Q: What does PBE+D3 give for a (112̄0)-oriented Sr₂Cl₂BrI surface (R3m, #160) (9.6 Å thick film)?
A: The conduction band minimum below the vacuum level is 2.8 eV.

Task: estimate the DFT (LDA) result for a (100)-oriented B19 PtTi surface (9.1 Å thick film) (remark: doubtful: the cells may differ in a second way, such as a distortion that only some of them made, so their differences needn't come from the stated change).
Answer: density of states within about 0.2 eV of the Fermi energy 1.224 states/eV per atom

Task: estimate the DFT-PBE result for a film with its surfaces parallel to the (101̄1) planes of Ga₂La (around 9 angstroms thick, outermost gallium swapped out for silver).
Answer: average distance from each atom to its closest neighbor 2.780 angstrom, thickness between the outermost atoms 6.850 angstrom and distance from a substituent to the closest unsubstituted atom of the slab 2.556 angstrom

Q: What does DFT (LDA) give for the (100) surface of Si3CGe2 (I-4m2) (7.2 Å film)?
A: The work function Φ is 4.8 eV.

Task: estimate the vdW-DF-cx result for a (112̄0)-oriented ZnSiN₂ surface (R3m, #160) (4.6 Å thick film).
Answer: ionization potential 5.5 eV

Q: What does MACE-MPA-0 (machine-learned potential) give for CsRbLi4I6 (C2/m)?
A: The volume per atom is 38 A^3/atom.

Task: estimate the rev-vdW-DF2 result for a film with its surfaces parallel to the (010) planes of TiNi (around 10 angstroms thick, outermost nickel swapped out for cobalt).
Answer: density of states within about 0.2 eV of the Fermi energy 1.105 states/eV per atom

Q: What does SevenNet-0 (machine-learned potential) give for Ga₄ZnMgO₈ (F4̄3m, #216)?
A: The S-wave velocity of the polycrystalline material is 3.427 km/s and the elastic Debye temperature θD is 517.1 K.